First-principles data

monoclinic ZrO₂, complex of zirconium-site germanium and zirconium-site germanium, charge -1, spin 1/2, about C1 symmetry, nucleus: Zr with 7 O at 2.05 to 2.27 Å, 3.64 Å from the atom with the most spin / r²SCAN on HSE06 geometries (remark: this charge is never the stable one) / quadrupolar coupling constant of ⁹¹Zr -20.2 MHz / Voronoi spin population of the atom 0.010 electrons